Simulation summary

Task: estimate the r2SCAN on r2SCAN+rVV10 geometries result for intact adsorbed CoCp(CO)2 on a-SiO₂ with OH coverage of 4.1 nm⁻² (coverage = 0.69/nm2) (remark: one small patch, and a learned potential made the glass; the surface is metastable, as it has a lower form).
Answer: E_vac(with adsorbate) − E_vac(without adsorbate) 0.15 eV

Task: estimate the PBE0-D3(BJ) result for the gas-phase reaction NCCHO → HCO + CN (remark: not checked against measurements).
Answer: ΔrH(298 K) 447.7 kJ mol⁻¹ and molar reaction entropy at 298 K, 1 bar 156 J/(mol K)

Task: estimate the LAK on r2SCAN geometries result for Si (Fd-3m) with Te on 1.85% of the Si sites (9.2×10²⁰ cm⁻³) (periodic array of neutral dopants, at the undoped r2SCAN lattice, no spin-orbit coupling) (remark: not checked against measurements).
Answer: EF relative to the CB edge (undoped host, equal number of excess electrons, jellium countercharge) 0.375 eV

Task: estimate the harmonic transition-state theory on RPBE//rev-vdW-DF2 result for the SiCl₃I* → SiCl₃* + I* step on ruthenium/silicon-terminated CsCl-type RuSi(110) (remark: the reactant is unbound in this method, so this means little).
Answer: lg(k_fwd/s⁻¹) at 200 °C 6.0, lg(k_fwd/s⁻¹) at 300 °C 7.2 and lg(k_fwd/s⁻¹) at 400 °C 8.0

Q: What does ωB97X-D3(BJ) give for the pre-reaction complex for the gas-phase reaction MoOF₄ + Si(OOH)(OSiH₃)₃ → MoO(OOSi(OSiH₃)₃)F₃ + HF (singlet; second reactant: a molecular model of a hydroperoxide; surface modeled: silica)?
A: The Mo–F separation for the bond that undergoes scission in the reaction is 1.87 Å, the MBO(Mo–F) for the bond broken during the reaction is 0.82, the H–O separation for the bond that undergoes scission in the reaction is 0.98 Å, the MBO(H–O) for the bond broken during the reaction is 0.93, the Mo-O internuclear distance for the bond formed in going from reactants to products is 3.26 Å and the bond order (Mayer) of the Mo–O bond formed on going from reactants to products is 0.03.

Q: What does RPBE ΔSCF on r2SCAN+rVV10 geometries give for an F atom (bonded to Mo, and to W of the surface; one of 2 alike) of intact adsorbed MoF6 on bare W(110) surface (coverage = 0.88/nm2) (remark: not checked against measurements; partly dissociated, with a bond stretched by over 18%; at best metastable, as a reacted form is lower)?
A: The F 1s core-level shift (CLS) from F bound to Mo in gas-phase MoF₆ after conversion to the vacuum scale by adding the adsorbate-free surface's work function is -3.82 eV.

Task: estimate the PBEsol (partly with r2SCAN force constants) + T-matrix and Boltzmann transport result for Sn incorporated on the Zn sublattice in zinc-blende ZnSe in F4̄3m (N_defect = 1e20 cm^-3, charge state +2, free-carrier scattering omitted) (remark: the same calculation in r2SCAN missed its lab check on dopants that give free carriers; the defect's scattering is probably a little low; the change in the bonds probably reaches beyond the atoms calculated).
Answer: lattice thermal conductivity at 300 K with a boundary scattering length of 20 nm 3.27 W/(m·K), lattice thermal conductivity at 300 K with a boundary scattering length of 100 nm 6.33 W/(m·K) and lattice thermal conductivity at 300 K with a boundary scattering length of 1000 nm 11.1 W/(m·K)

Task: estimate the HISS result for an O vacancy with 2 added H atoms near the amorphous Al₂O₃/bixbyite In₂O₃(001) interface (at a depth of 5.2 Å in amorphous Al₂O₃ from interface 1) (remark: one site in one model; a nearby site is lower; a lower state of another sort isn't counted; a lower structure may be missing; the passivant doesn't stay bonded at the defect; includes a wider rearrangement of the stack; not checked against measurements).
Answer: binding energy (positive if bound) relative to 2 free H atoms (Fermi level at the VBM of bixbyite In2O3) 12.27 eV and binding energy (positive if bound) relative to 2 free H atoms (Fermi level at mid-gap of bixbyite In2O3) 8.72 eV

Q: What does PBEsol give for an uncharged 180° domain wall in an SnS-type monolayer of SnTe (at +4% strain along the armchair axis with the other axis held, started between two rows, two walls per 10 cells) (remark: not checked against measurements; the walls overlap; the wall may be at a saddle, and functionals differ widely)?
A: The DW energy EDW (negative if the striped state is preferred) is 9.52 meV/Å and the ratio of the peak polar displacement between domain walls to that of the monodomain layer is 0.23.

Q: What does ωB97X-D3(BJ) give for gaseous ZnMe(OEt)⁺ (doublet, cation of: ethoxo(methyl)zinc)?
A: The center-to-ligand Zn-C separation is 1.914 Å, the Zn–O interatomic distance is 1.945 Å and the C–Zn–O interatomic angle is 179 °.

Q: What does r²SCAN give for an In atom (bonded to 5 O; 3.21 Å from the defect) at interstitial H (charge -1; as a hydroxyl; nearest metals In at 2.6 Å, In at 2.6 Å, In at 3.2 Å, Ga at 3.3 Å and Zn at 3.7 Å) in amorphous In-Ga-Zn oxide (In:Ga:Zn = 3:1:1) (remark: not checked against measurements; a learned potential made the glass; metals trap two of the electrons, and in HSE06 such forms are almost never as stable as charge +1; without the cell's charged background, about 0.2 eV higher per unit of positive charge; with the core hole its sign may differ)?
A: The In 1s BE shift (initial state only) vs. mean In BE of the defect-free film is 0.27 eV and the initial-state indium 1s core-electron binding energy minus that of the same atom without the defect is 0.14 eV.

Q: What does r2SCAN+rVV10 give for a (111) superlattice of perovskite SrTiO3 and SrHfO3 (2 and 2 cation planes in turn, stress-free, space group Pc, pseudocubic axes a ≤ b ≤ c) (remark: this method missed its lab check; omits the quantum motion that keeps real SrTiO3 non-polar)?
A: The soft phonon frequency for polarization along a is 99 cm^-1, the wavenumber of the soft transverse optical phonon polarised along b is 87 cm^-1, the soft-mode wavenumber along c is 87 cm^-1, the soft-mode fraction of the ionic dielectric tensor component ε_ion,aa is 0.11, the fractional soft-mode contribution to ε_ion along b is 0.14 and the Δε_soft/ε_ion along c is 0.14.